Computed values

According to r²SCAN shifted to the HSE06 gap, Er5(BO3)2F9 (C2/c) has a 589 nm index of refraction with vibration direction approximately normal to (100) of 1.66, a refractive index (589 nm, 3° from c) of 1.69 and a refractive index at 589 nm for light polarized along b of 1.69.
According to r²SCAN, Ca2NiIr4P3 (P-4m2) has a dNN(Ir–P) of 2.25 Å, a dNN(Ni–Ir) of 2.38 Å and a dNN(Ca–Ir) of 3.07 Å.
At the r²SCAN+U level, MgVSi2O6 (C2/c) shows an average electron effective mass of 0.48 m0.
According to r²SCAN, Sc4Ru5Al (P4/mmm) has a principal component of the electric field gradient at the aluminum site of -0.65 ×10²¹ V/m², an Al-site field-gradient asymmetry parameter of 0.00, an Al quadrupolar coupling magnitude of 2.32 MHz and a highest ν_NQR(Al) of 0.696 MHz.
According to r²SCAN, Ni3InGa2 (P6/mmm) has a modulus of rigidity of 72.7 GPa, a Young's modulus E of 185 GPa, a Poisson's ratio of 0.27, a mass per unit volume of 8.06 g cm⁻³, a K of 137 GPa and an elastic anisotropy index Aᵁ of 0.12.
According to r²SCAN+rVV10, Ag4Cl5 (P-1) has a per-atom electron population of the occupied Ag(4d) states of 9.8, an occupied Ag 4d band center relative to the Fermi level of -2.63 eV, a per-atom electron population of the occupied Cl(3p) states of 5.5 and an occupied Cl 3p band center relative to the Fermi level of -3.15 eV.
At the r²SCAN+rVV10 shifted to the HSE06 gap level, Fr2K3H5 (C2/m) shows an absorption threshold for vertical transitions at α = 1 μm⁻¹ of 3.69 eV, a theoretical onset–gap separation (E_onset − E_gap) of 0.07 eV, an absorption threshold for vertical transitions at α = 10 μm⁻¹ of 4.23 eV, a 589 nm absorption coefficient due to k-conserving transitions of 0.00 per μm and a photovoltaic efficiency limit of a 0.5 μm film from direct optical transitions of 0.6 %.
At the r²SCAN level, AgAu5Bi (P4/mmm) shows a Re(ε) at 633 nm of -16 and an ε2 at 633 nm of 14.
At the r²SCAN+U level, CaZnMn(AsO4)2(OH)·H2O (P1) shows a principal component of the electric field gradient at the calcium site of 3.45 ×10²¹ V/m², a Ca-site field-gradient asymmetry parameter of 0.95, a Ca quadrupolar coupling magnitude of 3.40 MHz, a highest ν_NQR(Ca) of 0.658 MHz, a principal component of the electric field gradient at the zinc site of -3.61 ×10²¹ V/m² and a Zn-site field-gradient asymmetry parameter of 0.67.
According to r²SCAN, Y2PdPt (Pmn2_1) has an average volume per atom of 22 Å^3/atom.
According to r²SCAN, ordered Zr2.5Ti0.5Pd2 (P4/mmm) has an average partial charge on zirconium by Bader partitioning of 1.11 e, an average partial charge on titanium by Bader partitioning of 0.32 e and an average partial charge on palladium by Bader partitioning of -1.47 e.
At the r²SCAN level, NiZnAs (F-43m) shows a formation energy per atom of -0.3 eV/atom.